We ran DFT (r2SCAN) on Au migration by the vacancy mechanism in MoP (P-6m2) (on P's site, paired with a vacancy of P, rich limits set by the pure elements or spontaneous vacancies, ignoring other compounds) (remark: this method missed its lab check; diffusion in real samples may be far faster) and found that its diffusion activation energy at the equilibrium vacancy concentration under Mo-rich conditions is 3.47 eV and its diffusion activation energy at the equilibrium vacancy concentration under P-rich conditions is 4.88 eV.